Computed values

r²SCAN gives MnPt4Al3 (space group R-3m) a bare plasma frequency ω_pl of 5.78 eV, an rms Fermi velocity ⟨v_F²⟩^(1/2) of 8.20 ×10⁵ m/s, a ρ_0λ product of 12.6 ×10⁻¹⁶ Ω m², a ħω_p,min of 4.68 eV, a maximum plasma frequency of 6.26 eV and a figure of merit ρλ along the optimal transport axis of 10.9 ×10⁻¹⁶ Ω m². r²SCAN gives SrGa3Ge (space group I4mm) a bare plasma frequency ω_pl of 5.27 eV, an rms Fermi velocity ⟨v_F²⟩^(1/2) of 9.85 ×10⁵ m/s, a ρ_0λ product of 19.2 ×10⁻¹⁶ Ω m², a ħω_p,min of 2.26 eV, a maximum plasma frequency of 6.25 eV and a figure of merit ρλ along the optimal transport axis of 14.2 ×10⁻¹⁶ Ω m². r²SCAN predicts that Ti4TaIn (space group C2/m) has a bare plasma frequency ω_pl of 2.38 eV, an rms Fermi velocity ⟨v_F²⟩^(1/2) of 1.96 ×10⁵ m/s, a ρ_0λ product of 18.2 ×10⁻¹⁶ Ω m², a ħω_p,min of 1.91 eV, a maximum plasma frequency of 2.92 eV and a figure of merit ρλ along the optimal transport axis of 12.6 ×10⁻¹⁶ Ω m². r²SCAN predicts that La3Au2Ga3 (space group Cmcm) has a bare plasma frequency ω_pl of 2.56 eV, an rms Fermi velocity ⟨v_F²⟩^(1/2) of 2.89 ×10⁵ m/s, a ρ_0λ product of 23.5 ×10⁻¹⁶ Ω m², a ħω_p,min of 1.99 eV, a maximum plasma frequency of 3.23 eV and a figure of merit ρλ along the optimal transport axis of 16.3 ×10⁻¹⁶ Ω m². r²SCAN predicts that YFePdSi2 (space group I-4m2) has a bare plasma frequency ω_pl of 2.69 eV, an rms Fermi velocity ⟨v_F²⟩^(1/2) of 2.64 ×10⁵ m/s, a ρ_0λ product of 19.1 ×10⁻¹⁶ Ω m², a ħω_p,min of 2.62 eV, a maximum plasma frequency of 2.81 eV and a figure of merit ρλ along the optimal transport axis of 18.3 ×10⁻¹⁶ Ω m². r²SCAN predicts that Y2MgZn2 (space group Cmmm) has a bare plasma frequency ω_pl of 4.08 eV, an rms Fermi velocity ⟨v_F²⟩^(1/2) of 4.00 ×10⁵ m/s, a ρ_0λ product of 12.9 ×10⁻¹⁶ Ω m², a ħω_p,min of 3.76 eV, a maximum plasma frequency of 4.54 eV and a figure of merit ρλ along the optimal transport axis of 9.96 ×10⁻¹⁶ Ω m². r²SCAN gives Ti4TaC4 (space group I4/m) a bare plasma frequency ω_pl of 3.73 eV, an rms Fermi velocity ⟨v_F²⟩^(1/2) of 3.75 ×10⁵ m/s, a ρ_0λ product of 14.1 ×10⁻¹⁶ Ω m², a ħω_p,min of 3.26 eV, a maximum plasma frequency of 3.94 eV and a figure of merit ρλ along the optimal transport axis of 12.7 ×10⁻¹⁶ Ω m². r²SCAN predicts that Ti4Co2Ni3 (space group C2/m) has a bare plasma frequency ω_pl of 2.49 eV, an rms Fermi velocity ⟨v_F²⟩^(1/2) of 2.14 ×10⁵ m/s, a ρ_0λ product of 19.1 ×10⁻¹⁶ Ω m², a ħω_p,min of 2.33 eV, a maximum plasma frequency of 2.58 eV and a figure of merit ρλ along the optimal transport axis of 17.7 ×10⁻¹⁶ Ω m². r²SCAN gives BaLa2Mg3 (space group P4/mmm) a bare plasma frequency ω_pl of 2.84 eV, an rms Fermi velocity ⟨v_F²⟩^(1/2) of 3.40 ×10⁵ m/s, a ρ_0λ product of 22.6 ×10⁻¹⁶ Ω m², a ħω_p,min of 2.65 eV, a maximum plasma frequency of 2.94 eV and a figure of merit ρλ along the optimal transport axis of 20.7 ×10⁻¹⁶ Ω m². r²SCAN gives BaGa3Al4 (space group P4/mmm) a bare plasma frequency ω_pl of 4.45 eV, an rms Fermi velocity ⟨v_F²⟩^(1/2) of 9.75 ×10⁵ m/s, a ρ_0λ product of 26.5 ×10⁻¹⁶ Ω m², a ħω_p,min of 2.26 eV, a maximum plasma frequency of 5.21 eV and a figure of merit ρλ along the optimal transport axis of 20.5 ×10⁻¹⁶ Ω m². r²SCAN+rVV10 predicts that Ta2PtSe2S4 (space group C2/m) has a bare plasma frequency ω_pl of 2.29 eV, an rms Fermi velocity ⟨v_F²⟩^(1/2) of 5.77 ×10⁵ m/s, a ρ_0λ product of 54.8 ×10⁻¹⁶ Ω m², a ħω_p,min of 0.26 eV, a maximum plasma frequency of 3.79 eV and a figure of merit ρλ along the optimal transport axis of 20.4 ×10⁻¹⁶ Ω m². r²SCAN predicts that CoPd4Pt3 (space group C2/m) has a bare plasma frequency ω_pl of 5.26 eV, an rms Fermi velocity ⟨v_F²⟩^(1/2) of 3.99 ×10⁵ m/s, a ρ_0λ product of 8.43 ×10⁻¹⁶ Ω m², a ħω_p,min of 3.84 eV, a maximum plasma frequency of 6.32 eV and a figure of merit ρλ along the optimal transport axis of 5.81 ×10⁻¹⁶ Ω m². r²SCAN predicts that K5Cd3F12 (space group P-62m) has a bare plasma frequency ω_pl of 0.42 eV, an rms Fermi velocity ⟨v_F²⟩^(1/2) of 0.43 ×10⁵ m/s, a ρ_0λ product of 132 ×10⁻¹⁶ Ω m², a ħω_p,min of 0.22 eV, a maximum plasma frequency of 0.66 eV and a figure of merit ρλ along the optimal transport axis of 60.3 ×10⁻¹⁶ Ω m². r²SCAN predicts that Ag2Au8Ge (space group P4/mmm) has a bare plasma frequency ω_pl of 7.16 eV, an rms Fermi velocity ⟨v_F²⟩^(1/2) of 10.6 ×10⁵ m/s, a ρ_0λ product of 10.5 ×10⁻¹⁶ Ω m², a ħω_p,min of 7.00 eV, a maximum plasma frequency of 7.25 eV and a figure of merit ρλ along the optimal transport axis of 10.2 ×10⁻¹⁶ Ω m². r²SCAN predicts that La2RhPt3Ga4 (space group P-4m2) has a bare plasma frequency ω_pl of 4.01 eV, an rms Fermi velocity ⟨v_F²⟩^(1/2) of 4.43 ×10⁵ m/s, a ρ_0λ product of 14.5 ×10⁻¹⁶ Ω m², a ħω_p,min of 2.72 eV, a maximum plasma frequency of 4.52 eV and a figure of merit ρλ along the optimal transport axis of 11.5 ×10⁻¹⁶ Ω m². r²SCAN predicts that FeCo5Ir6 (space group P2/m) has a bare plasma frequency ω_pl of 4.47 eV, an rms Fermi velocity ⟨v_F²⟩^(1/2) of 3.62 ×10⁵ m/s, a ρ_0λ product of 10.1 ×10⁻¹⁶ Ω m², a ħω_p,min of 3.78 eV, a maximum plasma frequency of 4.84 eV and a figure of merit ρλ along the optimal transport axis of 8.65 ×10⁻¹⁶ Ω m². r²SCAN predicts that Ba5ZnIn2 (space group Pbam) has a bare plasma frequency ω_pl of 1.57 eV, an rms Fermi velocity ⟨v_F²⟩^(1/2) of 2.63 ×10⁵ m/s, a ρ_0λ product of 56.5 ×10⁻¹⁶ Ω m², a ħω_p,min of 1.51 eV, a maximum plasma frequency of 1.64 eV and a figure of merit ρλ along the optimal transport axis of 51.5 ×10⁻¹⁶ Ω m². r²SCAN gives Gd2PdSi3 (space group P6/mmm) a bare plasma frequency ω_pl of 3.07 eV, an rms Fermi velocity ⟨v_F²⟩^(1/2) of 4.41 ×10⁵ m/s, a ρ_0λ product of 24.1 ×10⁻¹⁶ Ω m², a ħω_p,min of 3.04 eV, a maximum plasma frequency of 3.13 eV and a figure of merit ρλ along the optimal transport axis of 22.2 ×10⁻¹⁶ Ω m². r²SCAN predicts that Y4NiSe2S (space group P2/m) has a bare plasma frequency ω_pl of 2.28 eV, an rms Fermi velocity ⟨v_F²⟩^(1/2) of 3.27 ×10⁵ m/s, a ρ_0λ product of 32.7 ×10⁻¹⁶ Ω m², a ħω_p,min of 1.73 eV, a maximum plasma frequency of 2.65 eV and a figure of merit ρλ along the optimal transport axis of 23.6 ×10⁻¹⁶ Ω m². r²SCAN gives Ni2CoGe (space group P4/mmm) a bare plasma frequency ω_pl of 3.13 eV, an rms Fermi velocity ⟨v_F²⟩^(1/2) of 3.25 ×10⁵ m/s, a ρ_0λ product of 17.3 ×10⁻¹⁶ Ω m², a ħω_p,min of 2.33 eV, a maximum plasma frequency of 4.30 eV and a figure of merit ρλ along the optimal transport axis of 9.38 ×10⁻¹⁶ Ω m². r²SCAN gives NiCuAl (space group P63/mmc) a bare plasma frequency ω_pl of 6.98 eV, an rms Fermi velocity ⟨v_F²⟩^(1/2) of 7.42 ×10⁵ m/s, a ρ_0λ product of 7.70 ×10⁻¹⁶ Ω m², a ħω_p,min of 6.84 eV, a maximum plasma frequency of 7.06 eV and a figure of merit ρλ along the optimal transport axis of 7.56 ×10⁻¹⁶ Ω m². r²SCAN predicts that Ba2ZnGa4Al3 (space group P-4m2) has a bare plasma frequency ω_pl of 3.89 eV, an rms Fermi velocity ⟨v_F²⟩^(1/2) of 6.85 ×10⁵ m/s, a ρ_0λ product of 24.1 ×10⁻¹⁶ Ω m², a ħω_p,min of 2.83 eV, a maximum plasma frequency of 4.32 eV and a figure of merit ρλ along the optimal transport axis of 20.5 ×10⁻¹⁶ Ω m². r²SCAN predicts that Y4CNSe2 (space group P2/m) has a bare plasma frequency ω_pl of 3.62 eV, an rms Fermi velocity ⟨v_F²⟩^(1/2) of 6.15 ×10⁵ m/s, a ρ_0λ product of 24.1 ×10⁻¹⁶ Ω m², a ħω_p,min of 2.93 eV, a maximum plasma frequency of 3.98 eV and a figure of merit ρλ along the optimal transport axis of 20.7 ×10⁻¹⁶ Ω m². r²SCAN gives La2PtGe6 (space group C2/m) a bare plasma frequency ω_pl of 2.30 eV, an rms Fermi velocity ⟨v_F²⟩^(1/2) of 4.56 ×10⁵ m/s, a ρ_0λ product of 44.9 ×10⁻¹⁶ Ω m², a ħω_p,min of 1.36 eV, a maximum plasma frequency of 2.93 eV and a figure of merit ρλ along the optimal transport axis of 28.9 ×10⁻¹⁶ Ω m². r²SCAN+rVV10 gives Ba12RhAu5 (space group C2/m) a bare plasma frequency ω_pl of 1.79 eV, an rms Fermi velocity ⟨v_F²⟩^(1/2) of 2.85 ×10⁵ m/s, a ρ_0λ product of 49.0 ×10⁻¹⁶ Ω m², a ħω_p,min of 1.56 eV, a maximum plasma frequency of 2.15 eV and a figure of merit ρλ along the optimal transport axis of 34.1 ×10⁻¹⁶ Ω m². r²SCAN predicts that V6NiSb (space group Pm-3) has a bare plasma frequency ω_pl of 2.94 eV, an rms Fermi velocity ⟨v_F²⟩^(1/2) of 2.42 ×10⁵ m/s, a ρ_0λ product of 14.6 ×10⁻¹⁶ Ω m² and a charge-current spin polarization P_j of -33 %. r²SCAN gives V2Ni9Si (space group P4/mmm) a bare plasma frequency ω_pl of 2.00 eV, an rms Fermi velocity ⟨v_F²⟩^(1/2) of 1.38 ×10⁵ m/s, a ρ_0λ product of 19.0 ×10⁻¹⁶ Ω m², a ħω_p,min of 1.64 eV, a maximum plasma frequency of 2.15 eV and a figure of merit ρλ along the optimal transport axis of 16.6 ×10⁻¹⁶ Ω m². r²SCAN gives YPd14Sn (space group P4/mmm) a bare plasma frequency ω_pl of 3.61 eV, an rms Fermi velocity ⟨v_F²⟩^(1/2) of 2.83 ×10⁵ m/s, a ρ_0λ product of 12.4 ×10⁻¹⁶ Ω m², a ħω_p,min of 3.17 eV, a maximum plasma frequency of 3.80 eV and a figure of merit ρλ along the optimal transport axis of 11.5 ×10⁻¹⁶ Ω m². r²SCAN+rVV10 predicts that Ba2RhCuN (space group P4/mmm) has a bare plasma frequency ω_pl of 4.16 eV, an rms Fermi velocity ⟨v_F²⟩^(1/2) of 6.37 ×10⁵ m/s, a ρ_0λ product of 18.8 ×10⁻¹⁶ Ω m², a ħω_p,min of 3.07 eV, a maximum plasma frequency of 5.76 eV and a figure of merit ρλ along the optimal transport axis of 11.0 ×10⁻¹⁶ Ω m². r²SCAN predicts that Y2Fe6Co6P7 (space group P-6) has a bare plasma frequency ω_pl of 1.28 eV, an rms Fermi velocity ⟨v_F²⟩^(1/2) of 1.43 ×10⁵ m/s, a ρ_0λ product of 47.7 ×10⁻¹⁶ Ω m², a ħω_p,min of 0.74 eV, a maximum plasma frequency of 1.96 eV and a figure of merit ρλ along the optimal transport axis of 21.8 ×10⁻¹⁶ Ω m². r²SCAN predicts that VCo8 (space group I4/mmm) has a bare plasma frequency ω_pl of 4.70 eV, an rms Fermi velocity ⟨v_F²⟩^(1/2) of 3.87 ×10⁵ m/s, a ρ_0λ product of 9.50 ×10⁻¹⁶ Ω m², a ħω_p,min of 4.45 eV, a maximum plasma frequency of 5.17 eV and a figure of merit ρλ along the optimal transport axis of 7.94 ×10⁻¹⁶ Ω m². r²SCAN predicts that HfCr2Al5 (space group I4/mmm) has a bare plasma frequency ω_pl of 3.07 eV, an rms Fermi velocity ⟨v_F²⟩^(1/2) of 3.64 ×10⁵ m/s, a ρ_0λ product of 21.3 ×10⁻¹⁶ Ω m², a ħω_p,min of 2.37 eV, a maximum plasma frequency of 3.37 eV and a figure of merit ρλ along the optimal transport axis of 18.8 ×10⁻¹⁶ Ω m².